First-principles data

NaNbS2 (space group No. 194)
functional: full matrix elements in PBEsol, on HSE06's bands
μe from full e–ph matrix elements: 130 cm2/V·s